First-principles data

r²SCAN gives SrPtZn2Sn in Imm2 a shear modulus of elasticity of 23.8 GPa, a modulus of elasticity in tension of 63.8 GPa, a Poisson's ratio of 0.34, a density of 8.09 g/cm³, a bulk modulus −V(∂P/∂V) of 64.4 GPa and a universal anisotropic index of 0.96.